First-principles data

- tetragonal Cu2MgCa3 (space group #123), under biaxial strain of +0.5% in the (100) plane: LDA average volume per atom 23 Å³/atom